Calculated properties

two-dimensional GeS monolayer with the SnS-type lattice, at +4% strain along the armchair axis with the other axis held, in a form that is relaxed from a start with the two planes slid opposite ways, and the metals close together between the chalcogens, on the polar form's lattice; DFT-PBEsol (remark: not checked against measurements); total energy with respect to the polar structure 2.68 meV per 4-atom cell
Janus monolayer SiGeTe2 of SnS type with Si–Te in the top sublayer and Ge–Te in the bottom sublayer, diagonal-displacement phase, variable-cell relaxed; DFT (r2SCAN) (remark: not checked against measurements; the gap closes away from the polar form, so it's sensitive to the k-mesh; the gap closes, so it's sensitive to the k-mesh); total energy with respect to the polar structure 41.12 meV per 4-atom cell
Janus monolayer PbSnS2 of SnS type with Sn–S in the top sublayer and Pb–S in the bottom sublayer, paraelectric reference structure, lattice constants of the ferroelectric phase; DFT (r2SCAN) (remark: not checked against measurements); total energy with respect to the polar structure 59.90 meV per 4-atom cell
two-dimensional SnSe monolayer with the SnS-type lattice, in a form that is relaxed from a start with the two planes slid opposite ways, and the metals close together between the chalcogens, on the polar form's lattice; DFT (r2SCAN) (remark: not checked against measurements); total energy with respect to the polar structure 177.47 meV per 4-atom cell
two-dimensional SnTe monolayer with the SnS-type lattice, at +4% strain along the zigzag axis with the other axis held, in a form that is relaxed from a start with the two planes slid opposite ways, and the metals close together between the chalcogens, on the polar form's lattice; DFT-PBEsol (remark: not checked against measurements; the gap closes, so it's sensitive to the k-mesh; it has no polar well); total energy with respect to the polar structure 322.13 meV per 4-atom cell
two-dimensional SiS monolayer with the SnS-type lattice, lowest form kept from a search in a 2×2 cell, on the polar form's lattice, space group Pc; r²SCAN+rVV10 (remark: not checked against measurements; the gap closes away from the polar form, so it's sensitive to the k-mesh; the gap closes, so it's sensitive to the k-mesh; only roughly relaxed, and may have returned to the polar or another known form); total energy with respect to the polar structure -392.00 meV per 4-atom cell
Janus monolayer SiGeS2 of SnS type with Si–S in the top sublayer and Ge–S in the bottom sublayer, in a form with the cell's two metals shifted opposite ways, on the polar form's lattice; DFT-PBEsol (remark: not checked against measurements; the gap closes away from the polar form, so it's sensitive to the k-mesh); total energy with respect to the polar structure 278.07 meV per 4-atom cell
SnGeSSe monolayer of the SnS structure type whose top side carries Ge and Se and whose bottom side carries Sn and S, paraelectric reference structure, lattice constants of the ferroelectric phase; DFT (LDA) (remark: not checked against measurements); total energy with respect to the polar structure 17.78 meV per 4-atom cell
Janus monolayer PbGeS2 of SnS type with Ge–S in the top sublayer and Pb–S in the bottom sublayer, second-lowest form kept from a search in a 2×2 cell, on the polar form's lattice, space group Cmm2; r²SCAN+rVV10 (remark: not checked against measurements; only roughly relaxed, and may have returned to the polar or another known form); total energy with respect to the polar structure 2.00 meV per 4-atom cell; magnitude of the dipole potential step across it 1.46 V; distance between the top and bottom atomic planes 2.68 Å
an SnS-type monolayer of SnGeTe2 (Ge and Te above, Sn and Te below), in a form with no polar shift, on its own relaxed lattice; DFT (LDA) (remark: not checked against measurements); total energy with respect to the polar structure 16.93 meV per 4-atom cell
an SnS-type monolayer of GeTe, in a form with the polar displacement along the diagonal, on its own relaxed lattice; DFT (r2SCAN) (remark: not checked against measurements; the gap closes, so it's sensitive to the k-mesh); total energy with respect to the polar structure 33.73 meV per 4-atom cell
Janus monolayer of SnS-type Si2STe with the SiS half above and the SiTe half below, in a form with the cell's two metals shifted opposite ways, on the polar form's lattice; DFT (r2SCAN) (remark: not checked against measurements; the gap closes away from the polar form, so it's sensitive to the k-mesh); total energy with respect to the polar structure 326.17 meV per 4-atom cell
Janus monolayer of SnS-type Sn2SeTe with the SnSe half above and the SnTe half below, in a form that is relaxed from a start with the two planes slid opposite ways, and the metals close together between the chalcogens, on the polar form's lattice; DFT (r2SCAN) (remark: not checked against measurements); total energy with respect to the polar structure 78.72 meV per 4-atom cell